Simulation summary

HISS predicts that Y2InGaSe (space group Cm) has a cell volume per atom of 24.1 Å³ per atom. PET-MAD-S 1.6 (machine-learned potential) gives La5TiAl2C2 (space group I4/mmm) a cell volume per atom of 25.5 Å³ per atom.